Calculated properties

crystal & space group & theory & result \\
\hline
PuAg$_2$KCl$_6$ & R-3 & r2SCAN+U & field gradient Vzz (Cl) 5.35 ×10²¹ V/m²; field gradient's asymmetry (Cl) 0.28; quadrupole coupling size (Cl) 10.6 MHz; highest NQR line (Cl) 5.35 MHz \\
Ca2Ni4InSi3 & P-4m2 & DFT-r2SCAN & field gradient Vzz (Ca) 1.20 ×10²¹ V/m²; field gradient's asymmetry (Ca) 0.28; quadrupole coupling size (Ca) 1.18 MHz; highest NQR line (Ca) 0.252 MHz; field gradient Vzz (In) -6.46 ×10²¹ V/m²; field gradient's asymmetry (In) 0.00 \\
CsK2NbO4 & I-42m & DFT-r2SCAN & field gradient Vzz (Cs) -5.04 ×10²¹ V/m²; field gradient's asymmetry (Cs) 0.00; quadrupole coupling size (Cs) 0.418 MHz; highest NQR line (Cs) 0.090 MHz; field gradient Vzz (K) 4.38 ×10²¹ V/m²; field gradient's asymmetry (K) 0.00 \\
Rh$_5$CoFe$_6$ & Immm & DFT-r2SCAN & field gradient Vzz (Co) -0.18 ×10²¹ V/m²; field gradient's asymmetry (Co) 0.25; quadrupole coupling size (Co) 1.85 MHz; highest NQR line (Co) 0.394 MHz \\